{"compound": "isolated neutral Ge–Pb atom pair", "system": "lowest-energy state found, with respect to the isolated atoms", "method": "scalar-relativistic r2SCAN", "remark": "not checked against measurements; lacks spin-orbit coupling, which matters here", "two-body interaction energy at 1.8 Å separation [eV]": 4.215, "two-body interaction energy at 2 Å separation [eV]": 0.299, "two-body interaction energy at 2.2 Å separation [eV]": -1.651, "two-body interaction energy at 2.4 Å separation [eV]": -2.310}
{"compound": "an isolated pair of neutral N and Cl atoms", "system": "lowest electronic state found, relative to the separate atoms", "method": "scalar-relativistic PBE0", "remark": "not checked against measurements", "two-body interaction energy at 0.35 Å separation [eV]": 819.9, "two-body interaction energy at 0.4 Å separation [eV]": 585.4, "two-body interaction energy at 0.45 Å separation [eV]": 432.7, "two-body interaction energy at 0.5 Å separation [eV]": 330.1, "two-body interaction energy at 0.6 Å separation [eV]": 204.8, "two-body interaction energy at 0.7 Å separation [eV]": 121.9}
{"compound": "isolated neutral Be–Cr atom pair", "system": "lowest-energy state found, with respect to the isolated atoms", "method": "scalar-relativistic CCSD(T)", "remark": "not checked against measurements", "two-body interaction energy at 2.2 Å separation [eV]": -0.419}
{"compound": "an isolated pair of neutral Li and Se atoms", "system": "lowest electronic state found, relative to the separate atoms", "method": "scalar-relativistic Hartree-Fock", "remark": "not checked against measurements", "two-body interaction energy at 0.1 Å separation [eV]": 7178.1, "two-body interaction energy at 0.125 Å separation [eV]": 4990.4, "two-body interaction energy at 0.15 Å separation [eV]": 3618.2, "two-body interaction energy at 0.2 Å separation [eV]": 2061.4, "two-body interaction energy at 0.25 Å separation [eV]": 1279.4, "two-body interaction energy at 0.3 Å separation [eV]": 854.3}
{"compound": "isolated neutral O–Pt atom pair", "system": "lowest-energy state found, with respect to the isolated atoms", "method": "scalar-relativistic PBE0", "remark": "not checked against measurements; lacks spin-orbit coupling, which matters here", "two-body interaction energy at 0.8 Å separation [eV]": 158.6, "two-body interaction energy at 0.9 Å separation [eV]": 91.35, "two-body interaction energy at 1 Å separation [eV]": 52.05, "two-body interaction energy at 1.1 Å separation [eV]": 28.23, "two-body interaction energy at 1.2 Å separation [eV]": 13.68, "two-body interaction energy at 1.3 Å separation [eV]": 4.994}
{"compound": "an isolated pair of neutral Ne and Se atoms", "system": "lowest electronic state found, relative to the separate atoms", "method": "scalar-relativistic MP2", "remark": "not checked against measurements", "two-body interaction energy at 0.15 Å separation [eV]": 11265.1, "two-body interaction energy at 0.2 Å separation [eV]": 6529.7, "two-body interaction energy at 0.25 Å separation [eV]": 4169.5, "two-body interaction energy at 0.3 Å separation [eV]": 2738.9, "two-body interaction energy at 0.35 Å separation [eV]": 1859.2, "two-body interaction energy at 0.4 Å separation [eV]": 1301.9}
{"compound": "isolated neutral Si–Se atom pair", "system": "lowest-energy state found, with respect to the isolated atoms", "method": "scalar-relativistic PBE0", "remark": "not checked against measurements", "two-body interaction energy at 1.8 Å separation [eV]": -4.214, "two-body interaction energy at 2 Å separation [eV]": -5.447}
{"compound": "isolated neutral F–Ba atom pair", "system": "lowest-energy state found, with respect to the isolated atoms", "method": "scalar-relativistic ωB97M-V", "remark": "not checked against measurements", "two-body interaction energy at 0.2 Å separation [eV]": 8943.3, "two-body interaction energy at 0.25 Å separation [eV]": 5502.9, "two-body interaction energy at 0.3 Å separation [eV]": 3645.0, "two-body interaction energy at 0.35 Å separation [eV]": 2540.0, "two-body interaction energy at 0.4 Å separation [eV]": 1806.2, "two-body interaction energy at 0.45 Å separation [eV]": 1303.5}
{"compound": "isolated neutral Sn–Xe atom pair", "system": "lowest-energy state found, with respect to the isolated atoms", "method": "scalar-relativistic ωB97M-V", "remark": "not checked against measurements", "two-body interaction energy at 1.4 Å separation [eV]": 67.41, "two-body interaction energy at 1.5 Å separation [eV]": 47.69, "two-body interaction energy at 1.6 Å separation [eV]": 33.88, "two-body interaction energy at 1.8 Å separation [eV]": 17.08, "two-body interaction energy at 2 Å separation [eV]": 8.503, "two-body interaction energy at 2.2 Å separation [eV]": 4.137}
{"compound": "an isolated pair of neutral Sb and Xe atoms", "system": "lowest electronic state found, relative to the separate atoms", "method": "scalar-relativistic PBE0", "remark": "not checked against measurements", "two-body interaction energy at 0.35 Å separation [eV]": 9893.8, "two-body interaction energy at 0.4 Å separation [eV]": 6943.8, "two-body interaction energy at 0.45 Å separation [eV]": 5003.6, "two-body interaction energy at 0.5 Å separation [eV]": 3698.4, "two-body interaction energy at 0.6 Å separation [eV]": 2076.0, "two-body interaction energy at 0.7 Å separation [eV]": 1236.7}
{"compound": "isolated neutral Ge–Se atom pair", "system": "lowest-energy state found, with respect to the isolated atoms", "method": "scalar-relativistic MP2", "remark": "not checked against measurements", "two-body interaction energy at 1.3 Å separation [eV]": 27.05, "two-body interaction energy at 1.4 Å separation [eV]": 15.30, "two-body interaction energy at 1.5 Å separation [eV]": 7.435, "two-body interaction energy at 1.6 Å separation [eV]": 2.243, "two-body interaction energy at 1.8 Å separation [eV]": -3.183, "two-body interaction energy at 2 Å separation [eV]": -4.997}
{"compound": "isolated neutral K–Lu atom pair", "system": "lowest-energy state found, with respect to the isolated atoms", "method": "scalar-relativistic ωB97M-V", "remark": "not checked against measurements", "two-body interaction energy at 0.3 Å separation [eV]": 7807.8, "two-body interaction energy at 0.35 Å separation [eV]": 5202.1, "two-body interaction energy at 0.4 Å separation [eV]": 3586.8, "two-body interaction energy at 0.45 Å separation [eV]": 2510.3, "two-body interaction energy at 0.5 Å separation [eV]": 1789.1, "two-body interaction energy at 0.6 Å separation [eV]": 975.7}
{"compound": "an isolated pair of neutral Ca and As atoms", "system": "lowest electronic state found, relative to the separate atoms", "method": "scalar-relativistic Hartree-Fock", "remark": "not checked against measurements", "two-body interaction energy at 0.2 Å separation [eV]": 12020.6, "two-body interaction energy at 0.25 Å separation [eV]": 7327.4, "two-body interaction energy at 0.3 Å separation [eV]": 4755.5, "two-body interaction energy at 0.35 Å separation [eV]": 3267.0, "two-body interaction energy at 0.4 Å separation [eV]": 2350.3, "two-body interaction energy at 0.45 Å separation [eV]": 1699.6}
{"compound": "isolated neutral C–Ta atom pair", "system": "lowest-energy state found, with respect to the isolated atoms", "method": "scalar-relativistic MP2", "remark": "not checked against measurements; lacks spin-orbit coupling, which matters here", "two-body interaction energy at 0.8 Å separation [eV]": 119.7, "two-body interaction energy at 0.9 Å separation [eV]": 68.58, "two-body interaction energy at 1 Å separation [eV]": 38.40, "two-body interaction energy at 1.1 Å separation [eV]": 20.13, "two-body interaction energy at 1.2 Å separation [eV]": 8.807, "two-body interaction energy at 1.3 Å separation [eV]": 1.944}
{"compound": "isolated neutral Zn–Kr atom pair", "system": "lowest-energy state found, with respect to the isolated atoms", "method": "scalar-relativistic Hartree-Fock", "remark": "not checked against measurements", "two-body interaction energy at 0.25 Å separation [eV]": 10953.9, "two-body interaction energy at 0.3 Å separation [eV]": 7149.4, "two-body interaction energy at 0.35 Å separation [eV]": 4740.2, "two-body interaction energy at 0.4 Å separation [eV]": 3298.7, "two-body interaction energy at 0.45 Å separation [eV]": 2377.1, "two-body interaction energy at 0.5 Å separation [eV]": 1729.8}
{"compound": "isolated neutral P–Rb atom pair", "system": "lowest-energy state found, with respect to the isolated atoms", "method": "scalar-relativistic Hartree-Fock", "remark": "not checked against measurements", "two-body interaction energy at 1.8 Å separation [eV]": 7.292, "two-body interaction energy at 2 Å separation [eV]": 4.504, "two-body interaction energy at 2.2 Å separation [eV]": 2.720, "two-body interaction energy at 2.4 Å separation [eV]": 1.249, "two-body interaction energy at 2.6 Å separation [eV]": 0.454}